## CuNi<sub>4</sub>O<sub>8</sub> (R-3m, No. 166), metal: Li, role: cathode
r2SCAN+U results
mean discharge potential against lithium with a lower cut-off of 1.5 V: 2.32 V
specific capacity Q for Li at potentials ≥ 1.5 V: 1006 mAh/g
ΔV/V (Li half-cell, discharged to 1.5 V): 84 %

## Cs<sub>2</sub>NaO<sub>4</sub>Ru (P-1, No. 2)
PBE results
computed band gap: 0.1 eV

## CeLiO<sub>2</sub> (P2<sub>1</sub>/c, No. 14)
r2SCAN+U results
volume: 13 A^3/atom

## W5Si2As (Fmmm)
the learned potential PET-MAD, at its own relaxed structure and not DFT's results
relaxed volume (MLIP only): 14.46 A^3/atom
formation energy after relaxation with a machine-learned potential only: -0.004 eV per atom
ML-potential energy above competing phases at the potential's own optimised structure: 132 meV/atom